Calculated properties

Q: What does r²SCAN give for the (100) surface of Ti5O9(SO4) in P-1?
A: The ionization potential (IP) is 9.61 eV.

Task: estimate the r²SCAN+rVV10 result for Sr3NdO4 in P2/c.
Answer: D_calc 5.91 g cm⁻³, energy above the convex hull of competing phases 41 meV atom⁻¹ and DOS at E_F 0.20 per eV per atom

Q: What does HSE06 with spin-orbit coupling where it matters, at 300 K give for Sr3PbSeS3 in Pm-3m (carriers: electrons)?
A: The HSE06 electron DOS mass is 0.13 m0.

Task: estimate the HSE result for Ca2Ge3O8 in R-3m.
Answer: magnetic moment 0.00 μB per atom

Q: What does G₀W₀@r²SCAN give for LiTiPtGa in F-43m (start: r²SCAN)?
A: The minimum direct G0W0 band gap (r2SCAN starting point) is 1.84 eV and the energy of the minimum direct gap above E_g in r²SCAN-based G₀W₀ is 0.44 eV.

Task: estimate the Boltzmann equation in PET-MAD, on a structure that the potential relaxed and DFT didn't result for Y2W3O12 in P-1 (temperature: 300).
Answer: mean lattice thermal conductivity κ_L at 300 K (BTE, machine learning potential) 1.44 W m-1 K-1, largest principal value of the lattice thermal conductivity tensor at 300 K (machine learning interatomic potential, phonon BTE) 1.57 W m-1 K-1, phonon thermal conductivity κ_ph in the direction where it is lowest, from the Boltzmann equation with an ML potential at 300 K 1.22 W m-1 K-1, lattice thermal conductivity anisotropy ratio κ_max/κ_min at 300 K (BTE, machine-learned potential) 1.28, directionally averaged lattice thermal conductivity κ_L of the isotopically pure crystal at 300 K from the phonon BTE with an ML potential 1.44 W m-1 K-1 and phonon ⟨Γ/ω⟩ at 300 K (MLIP, BTE) 3.46 %

Task: estimate the r²SCAN+rVV10 result for In3SnO6 in R-3.
Answer: average volume per atom 13.7 Å³ per atom

Q: What does r²SCAN give for dithorium tricarbide in I-43d?
A: The bulk elastic modulus is 151 GPa.

Q: What does r²SCAN+D4 give for SiSe in Cmc21?
A: The D_calc is 3.61 g cm⁻³.

Task: estimate the AMSET without the carriers' screening of phonons (r²SCAN's bands fitted to HSE06's, with spin-orbit coupling) result for SrCuP3 in P2_12_12_1 (temperature: 600, bands: hse06, carriers: holes, doping: 19).
Answer: p-type Seebeck coefficient S (10¹⁹ cm⁻³, 600 K, AMSET) 422 uV/K, AMSET power factor S²σ at optimal hole doping at 600 K 18.6 μW/(cm K²), p-type PF_max (AMSET, best axis, 600 K) 33.4 μW/(cm K²), p-type power factor anisotropy at 600 K (AMSET, best-axis peak over worst-axis value at the same doping) 3.9 and dimensionless figure of merit at 600 K, optimized over hole concentration, for an assumed phonon thermal conductivity 0.78

Q: What does r²SCAN give for SrMgO2 in Pnma?
A: The BTE-calculated LTC along the a axis at 300 K using r2SCAN is 6.82 W m-1 K-1, the κ_L along b at 300 K (r2SCAN, phonon BTE) is 9.31 W m-1 K-1, the lattice thermal conductivity along [001] at 300 K obtained by solving the BTE with r2SCAN force constants is 4.66 W m-1 K-1, the phonon mean-free-path at a normalised accumulated thermal conductivity of 0.5 at 300 K (Peierls–Boltzmann equation, r²SCAN) is 22.6 nm, the isotopically pure average lattice thermal conductivity at 300 K (r2SCAN, BTE) is 6.99 W m-1 K-1 and the r2SCAN BTE 4ph share of heat-carrying phonon scattering at T = 300 K is 4.7 %.

Q: What does r²SCAN give for zinc diarsenide in P2_1/c?
A: The D_calc is 5.11 g cm⁻³, the energy above the convex hull of competing phases is 53 meV atom⁻¹ and the cohesive energy of the solid is 2.57 eV atom⁻¹.
Measurements on it find a density of 5.08 g/cm³.

Task: estimate the r²SCAN result for SmPd4Ag5 in P4/mmm.
Answer: D_calc 10.75 g cm⁻³, energy above the convex hull of competing phases 15 meV atom⁻¹ and DOS at E_F 0.26 per eV per atom

Task: estimate the HSE result for LiLuTi2O6 in R3.
Answer: calculated min. direct gap 5.40 eV

Q: What does r²SCAN+U give for NiMnO2 in R-3m?
A: The D_calc is 6.06 g cm⁻³ and the energy above the convex hull of competing phases is 11 meV atom⁻¹.

Task: estimate the LDA result for CaPt2Be2 in I4/mmm.
Answer: D_calc 10.12 g cm⁻³, energy above the convex hull of competing phases 48 meV atom⁻¹ and DOS at E_F 0.22 per eV per atom

Task: estimate the B3LYP result for PbSc2O4 in Pnma.
Answer: electronic part of the relative permittivity (ε_el) 5.18, frequency of the lowest Γ-point optical mode 13 cm⁻¹ and maximum zone-center phonon frequency with LO-TO splitting 625 cm⁻¹

Task: estimate the strained cells' stresses (r²SCAN+rVV10) result for NaAlSn5 in P21.
Answer: longitudinal elastic modulus (AMSET input) 71 GPa

Q: What does r²SCAN give for a tantalum monophosphide(10-11) slab in P-6m2?
A: The γ_surf is 2.40 J m-2.

Task: estimate the r²SCAN result for Sr4Zr3O10 in Pbca.
Answer: D_calc 5.27 g cm⁻³, energy above the convex hull of competing phases 5 meV atom⁻¹ and cohesive energy of the solid 6.61 eV atom⁻¹

Q: What does GGA-PBEsol give for a Ti3Cr4C7(10-14) slab in R-3m (non-spin-polarized)?
A: The γ_surf is 2.90 J m-2.

Task: estimate the r²SCAN result for Fe3Co2Al in P-3m1.
Answer: D_calc 7.48 g cm⁻³, energy above the convex hull of competing phases 25 meV atom⁻¹, cohesive energy of the solid 4.75 eV atom⁻¹ and DOS at E_F 0.38 per eV per atom

Task: estimate the r²SCAN+U result for potassium cuprate(III) in P4/mbm.
Answer: D_calc 4.01 g cm⁻³ and energy above the convex hull of competing phases 59 meV atom⁻¹

Task: estimate the r²SCAN+rVV10 result for MgAl2SiP4 in P-42m.
Answer: formation energy from the elements -0.56 eV atom⁻¹

Task: estimate the strained cells' levels (r²SCAN, without spin-orbit coupling) result for Ag2CdGeS4 in I-42m (temperature: 900, bands: hse06, carriers: holes, doping: 19).
Answer: hole deformation potential 2.5 eV

Q: What does r²SCAN, of the electrons alone, at long wavelengths give for ordered Sn0.125Ge0.875Te in R3m?
A: The n_max − n_min is 0.631 and the optical index n is 6.036.

Task: estimate the HSE result for Sb2Te2S in R3m.
Answer: calculated min. direct gap 0.89 eV

Task: estimate the a calculation of effective masses (r²SCAN on HSE06's structure, without spin-orbit coupling) result for Na2CdGeO4 in Pmn2_1.
Answer: conduction-band density of states effective mass 0.36 m0, m*_DOS,h 7.58 m0, average hole effective mass 5.42 m0, minimum interband spacing to the next-higher band over near-edge electron states 2.70 eV, smallest principal value of the conduction-band effective mass tensor 0.32 m0 and heaviest principal electron mass 0.41 m0

Q: What does r²SCAN with independent particles and HSE06's gap give for B6O7N5H11 in P21 (gap: HSE06, wavelength: 589, thickness: 500)?
A: The variation of the optical absorption onset with polarisation is 0.15 eV, the α(589 nm) is 0.00 per μm, the photovoltaic efficiency limit for an absorber thickness of 500 nm is 0.0 %, the electronic contribution to the relative permittivity at the independent-particle level is 2.52 and the Abbe number is 57.3.

Task: estimate the HSE result for KAcTe2 in Fd-3m.
Answer: calculated band-gap energy 2.41 eV

Task: estimate the r²SCAN result for the (10-1) surface of Hg3CdGa2S2Cl6 in P-1.
Answer: ionization potential (IP) 6.58 eV

Task: estimate the r²SCAN result for Ti3Mo5Rh2 in P4/mmm (spin-orbit: if heavy).
Answer: line resistivity at 8 nm linewidth and 300 K (square cross-section, r2SCAN with any spin-orbit coupling correction) 43.8 uOhm cm